1. Mn2Fe5Pt [Imm2]: MACE-MPA-0 (machine-learned potential) (remark: not the ground state) K0 126 GPa
2. Pd4Ni4Si3Ge [I4mm]: PET-OMat-S (machine-learned potential) K0 176 GPa
3. Ba5BiPO2 [Cm]: SevenNet-0+D3(BJ) (machine-learned potential) K0 34 GPa
4. RhNi3 [Pmmn]: MACE-MPA-0 (machine-learned potential) K0 207 GPa
5. Ca3YPt4 [I4/mmm]: PBEsol K0 87 GPa
6. CsMg4SbAs2 [P4/mmm]: PBEsol K0 26 GPa
7. Hg2Mg4SeTe5 [P3m1]: r2SCAN K0 40 GPa
8. ZnOsPd6 [P4/mmm]: MACE-MPA-0 (machine-learned potential) K0 175 GPa
9. Mo2Mn3Al [Cmmm]: PET-OMat-S (machine-learned potential) K0 225 GPa
10. Hf2FeSi [Pmmn]: MACE-MPA-0 (machine-learned potential) K0 136 GPa
11. Nb2MoAu2 [I4/mmm]: r2SCAN K0 204 GPa
12. CaMgCu2Al2 [P-3m1]: SevenNet-0 (machine-learned potential) K0 63 GPa
13. Hf2MoGe2 [P4/mbm]: PET-OMat-S (machine-learned potential) K0 157 GPa
14. ordered Sn0.5Ge0.5Se [P4/mmm]: SevenNet-l3i5 (machine-learned potential) K0 54 GPa
15. B1 baria: optPBE-vdW K0 71 GPa [observed: bulk modulus 75.4 GPa (rock salt, 298 K, adiabatic, Hill average of single-crystal constants, ultrasonic pulse)]
16. Lu2Pd3ZnSi4 [P-4m2]: MACE-MPA-0 (machine-learned potential) K0 127 GPa
17. TiZnIn [P63/mmc]: PBEsol K0 107 GPa
18. RaAg2SiS4 [I222]: PET-MAD-S 1.6 (machine-learned potential) (remark: doubtful: it relaxed to a cell whose proportions differ from the given one's by over 8%) K0 49 GPa
19. Co3Cu5 [Pmm2]: SevenNet-0 (machine-learned potential) K0 147 GPa
20. Rb2ScSbS4 [P2/m]: PBEsol K0 48 GPa
21. YSc4GaN6 [P3m1], on the lattice of YSc4InN6: PBEsol K0 167 GPa
22. LaYCu2O4 [P-3m1]: HSE06 K0 116 GPa
23. NaAcPb2S4 [Cccm]: PET-OMat-S+D3(BJ) (machine-learned potential) K0 54 GPa
24. Mg2Hg5S5Se2 [Cm]: PET-OMat-S (machine-learned potential) K0 48 GPa